Computed values

[DFT-r2SCAN] Li3Pd2H3 (space group I4/mmm), no spin: crystallographic density Dx = 4.95 g/cc, cohesive energy (E_coh) = 2.92 eV atom⁻¹, density of states at the Fermi level = 0.129 per eV per atom
[DFT-r2SCAN] β-NaFeO2-type magnesium silicon nitride: crystallographic density Dx = 3.16 g/cc, ΔE vs. competing phases = -216 meV/atom, cohesive energy (E_coh) = 5.36 eV atom⁻¹; vs experiment: density 3140 kg/m³, or 3.14 g/cm³ (ceramic, 300 K)
[DFT-r2SCAN] TaZnGa₂ (space group P4/mmm, tetragonal): crystallographic density Dx = 10.48 g/cc, ΔE vs. competing phases = 116 meV/atom, cohesive energy (E_coh) = 3.87 eV atom⁻¹, density of states at the Fermi level = 0.42 per eV per atom
[r²SCAN+rVV10] AlP₆N₁₁ (space group C2/m, monoclinic): crystallographic density Dx = 3.45 g/cc, cohesive energy (E_coh) = 4.97 eV atom⁻¹
[DFT-r2SCAN] NiPt2Sb3 (space group P63/mmc): crystallographic density Dx = 11.48 g/cc, ΔE vs. competing phases = 44 meV/atom, cohesive energy (E_coh) = 4.32 eV atom⁻¹, density of states at the Fermi level = 0.49 per eV per atom
[MS2] CrTaO4 (space group I41md): crystallographic density Dx = 7.57 g/cc
[DFT-r2SCAN] Hf₂Ta₂GaC₃ (space group R3̄m, rhombohedral): crystallographic density Dx = 12.74 g/cc, ΔE vs. competing phases = 63 meV/atom, cohesive energy (E_coh) = 7.57 eV atom⁻¹, density of states at the Fermi level = 0.37 per eV per atom
[HSEsol] Ag₇BeCdIn₂₃As₁₆Se₁₆ (space group P4̄2m, tetragonal): crystallographic density Dx = 5.71 g/cc, ΔE vs. competing phases = 21 meV/atom
[r²SCAN+U] monoclinic nickel tungsten oxide: crystallographic density Dx = 7.91 g/cc, ΔE vs. competing phases = -62 meV/atom
[DFT-r2SCAN] GeIr2O6 (space group Cmmm): crystallographic density Dx = 9.95 g/cc, ΔE vs. competing phases = 47 meV/atom, cohesive energy (E_coh) = 5.10 eV atom⁻¹, density of states at the Fermi level = 0.29 per eV per atom
[DFT-r2SCAN] ThAl₄C₄ (space group I4/m, tetragonal): crystallographic density Dx = 5.73 g/cc, ΔE vs. competing phases = -29 meV/atom, cohesive energy (E_coh) = 5.98 eV atom⁻¹
[DFT-r2SCAN] K₃Gd₃O₅NH (space group Cmc2₁, orthorhombic): crystallographic density Dx = 5.55 g/cc, ΔE vs. competing phases = 28 meV/atom, cohesive energy (E_coh) = 5.18 eV atom⁻¹